Computed values

RbSrHgCl5 (space group C2/c)
functional: r2SCAN+rVV10
field gradient Vzz (Rb): 4.09 ×10²¹ V/m²
field gradient's asymmetry (Rb): 0.10
quadrupole coupling size (Rb): 13.2 MHz
highest NQR line (Rb): 6.62 MHz
field gradient Vzz (Sr): -6.21 ×10²¹ V/m²
field gradient's asymmetry (Sr): 0.05